Computed values

Q: What does r²SCAN give for As1 B3 O6 (space group C2, #5)?
A: The inverse volume compressibility is 40.8 GPa.